r2SCAN + SOC predicts that LiPd2Sn (Fm-3m) (r2SCAN structure) (remark: the lattice has imaginary phonons at 295 K in one or more functionals) has a mean Fermi velocity of 9.72 ×10⁵ m/s. transition-state theory on r2SCAN+rVV10 (no better than guessing on published processes) gives the initial uptake of tetrakis(dimethylamido)molybdenum with no inhibitor on clean Mo(110) vs. hydroxylated m-ZrO<sub>2</sub>(-111) with 4.5 bridging OH/nm² (precursor pressure at the surface 10 Pa) (remark: this method missed its lab check on sticking probabilities; first steps on ideal surfaces, not a film's selectivity; this approach missed its lab check on selectivity; uptake on Mo(110) may be too high) a log10 of the uptake rate on Mo(110) over that on ZrO2 (150 °C) of 0.0, a log10 of the uptake rate on Mo(110) over that on ZrO2 (250 °C) of 1.1 and a log10 of the uptake rate on Mo(110) over that on ZrO2 (350 °C) of 2.5. LDA on r2SCAN geometries gives the four-layer hexagonal inclusion on (111) in aluminum monophosphide (F-43m) (both interfaces combined) a step in an electron's potential energy across the fault (going towards the cation face) of 0.122 eV. ωB97M-V//ωB97X-D3(BJ) predicts that the splitting of CH<sub>3</sub>CF<sub>3</sub>⁺ in vacuum into neutral CF<sub>3</sub> and the CH<sub>3</sub> cation (parent molecule: 1,1,1-trifluoroethane) (remark: not checked against measurements) has a dissociation energy at 0 K of 1.92 eV. HSE06 on r2SCAN geometries predicts that an O atom (neighbours Zn at 1.92 Å (which has 3 O), Zn at 1.94 Å (4 O), In at 2.08 Å (5 O); 2.77 Å from the defect) at interstitial H (charge -1; as H on metal; nearest metals Zn at 1.8 Å, In at 1.9 Å, In at 2.8 Å, Ga at 2.8 Å and In at 3.1 Å) in low-density a-InGaZnO<sub>4</sub> model with ρ = 5.24 g·cm⁻³ (remark: such values missed their lab check; a learned potential made the glass; usually not the lowest form at this charge) has a quadrupole coupling C_Q of ¹⁷O of 3.86 MHz and a field-gradient asymmetry η of 0.81. r2SCAN+rVV10 predicts that the etch step CCl4(g) → CCl3 (on 2 Ti) + Cl (on 1 Ti), where the CCl3 is held only through its Cl, with no bond from its C to the surface (CCl4 breaking its C-Cl bond) on TiN (100) surface, no adsorbates (1.16 nm² supercell) (remark: a far lower form of the product probably exists) has a zero-point correction to the reaction energy (from the separated reactants to the product) of -0.04 eV. r2SCAN ΔSCF on HSE06 geometries predicts that a Si atom (bonded to 4 N at 1.66 to 1.74 Å; 3.1 Å from the defect's centre; 6.8 Å into the amorphous Si3N4 from the interface) at an N vacancy (charge -3; 4.6 Å into the amorphous Si3N4 from the interface) in a stack of SiO<sub>2</sub>-covered Si<sub>3</sub>N<sub>4</sub> (remark: atoms' shifts narrowly missed their lab check; one small model of the interface; atoms move off their sites; the frozen core made Si's shifts 12% too large in test molecules) has a core-level Si 2p binding-energy shift (relative to the same atom without the defect) of -2.99 eV. scalar-relativistic CCSD(T) predicts that an isolated P⁰–Re⁰ atom pair (vs. E<sub>cm</sub>, classical scattering on the repulsive part of V(r), lowest state found) (remark: not checked against measurements) has a momentum-transfer cross section (at 100 eV) of 3.99 Å² and a momentum-transfer cross section (at 300 eV) of 2.48 Å².